First-principles data

According to rev-vdW-DF2, Cu(CF2C(O)CHC(CF3)O)(cod) adsorbed on Al/Cu-terminated η2-CuAl(001) (axes b < c < a) (cod: 1,5-cyclooctadiene) has a length of the longest O-C bond within the adsorbed species of 1.44 angstrom and a length of the longest C-F bond within the adsorbed species of 1.41 angstrom.